[ωB97M-V/SMD//B3LYP-D4] TS2 for cleavage of the In–N bond of the InN model cluster In(OH)2(H2O)-NHIn(OH)2(H2O) by HCl in water, 3 further explicit waters, etchant at 1 mol/L, its parts already together, a path on which the metal first binds the new group; at this point: In-N breaks and H transfer: In-N Wiberg bond order (bond to the leaving group) = 0.12, intrinsic atomic orbital charge on the central In = 1.44 e, intrinsic atomic orbital charge on the leaving N = -1.02 e
[ωB97M-V/SMD//B3LYP-D4] 1st TS for In-N cleavage with HF2⁻(aq) as the etching species and the In(OH)F(H2O)-NHIn(OH)2(H2O) cluster standing in for InN, 3 further explicit waters, etchant at 1 mol/L, a path on which the metal first binds the new group; at this point: In-F forms and In-O breaks: In-N Wiberg bond order (bond to the leaving group) = 0.46, intrinsic atomic orbital charge on the central In = 1.54 e, intrinsic atomic orbital charge on the leaving N = -1.00 e, In-F Wiberg bond order (forming bond) = 0.16
[ωB97M-V/SMD//B3LYP-D4] second transition state of attack by aqueous HF with H3O⁺ on the InN model cluster In(NH2)2(NH3)-NHIn(NH2)2(NH3) (In–N cleavage pathway), 3 further explicit waters, etchant at 1 mol/L, its parts already together, a path on which the metal first binds the new group; at this point: In-N breaks: In-N Wiberg bond order (bond to the leaving group) = 0.07, intrinsic atomic orbital charge on the central In = 1.57 e, intrinsic atomic orbital charge on the leaving N = -1.05 e